First-principles data

With transition-state theory on ωB97M-V//r2SCAN+rVV10 with a CCSD(T) cluster correction, we obtain for the reaction N-SiH3* + NH3 → N-SiH2(NH2)* + H2 (co-reactant's ligand exchange; following N-H* + SiH3(NiPr2) → N-SiH3* + HNiPr2; the grafted Si is bonded to one NH of the surface) on β-Si₃N₄(0001), surface coverage 6.0 NH₂ nm⁻² and 6.0 NH nm⁻² (1.50 nm² simulation cell) (remark: r2SCAN+rVV10 missed its lab check on barriers) a log₁₀ of the first-order rate constant for reaction from the adsorbed state, in s⁻¹, at 300 °C of -3.6 and a log₁₀ of the first-order rate constant for reaction from the adsorbed state, in s⁻¹, at 400 °C of -1.7.
With LC-ωPBE-D3(BJ)/SMD//B3LYP-D4, we obtain for the aqueous oxidation of the Si-C bond of Si(OH)3-CH2SiH3 (a cluster model of SiC or SiCO) by H2SO5 (3 more explicit waters, c(etchant) = 1 mol/L, etchant preassembled, oxidation in multiple steps) (remark: this method missed its lab check) an effective activation Gibbs energy at 25 °C (maximum rise above the lowest preceding minimum, reactants included) of 167.1 kJ/mol and a common logarithm of the transition-state theory (TST) rate per bond per second with 1 molar pre-associated etchant at 25 °C of -16.5.